First-principles data

| crystal | system | functional | remark | mean bond length in cation layer 1 (counted from the surface, mean of both faces) [Å] | mean bond length in cation layer 2 (counted from the surface, mean of both faces) [Å] | mean bond length in cation layer 3 (counted from the surface, mean of both faces) [Å] |
|---|---|---|---|---|---|---|
| unsupported (010) nanosheet comprising 6 cationic layers of antipolar Pbca-ZrO2 | indexed to lattice parameters 10.1, 5.3 and 5.1 Å, clean slab with relaxed in-plane lattice vectors, areas of the bulk-truncated slab | r²SCAN+rVV10 | not checked against measurements | 2.066 | 2.149 | 2.157 |
| a free-standing (110) film of 6 cation layers cut from tetragonal (P42/nmc) HfO2 | indexed on a 3.6 × 3.6 × 5.2 Å cell, with 2 H2O taken up on each face per 26 Å² cell | r²SCAN+rVV10 | not checked against measurements; it may have no barrier to the lower form; only metastable | 2.183 | 2.122 | 2.148 |
| a free-standing (111) film of 5 cation layers cut from monoclinic (P21/c) Hf0.5Zr0.5O2 | Hf and Zr in alternate planes, at +1.5% biaxial strain, bare | r²SCAN+rVV10 | not checked against measurements | 2.111 | 2.139 | 2.140 |